First-principles data

| compound | space group | functional | density of states within about 0.2 eV of the Fermi level [states/eV per atom] | mean Fermi velocity [10⁵ m/s] |
|---|---|---|---|---|
| orthorhombic RuPtAl2 | Pmmm | mBEEF | 0.207 | 7.838 |